Calculated properties

Task: estimate the r2SCAN meta-GGA result for Sm3InS6 (Cmc21).
Answer: bulk modulus B_0 66 GPa

When the (110) surface of Ta (Im-3m) is measured, the work function is 4.8 eV (bcc, single crystal, (110) face, thermionic emission).
Q: What does r2SCAN+rVV10 give for tantalum metal (110) (Im-3m)?
A: The WF is 5.0 eV.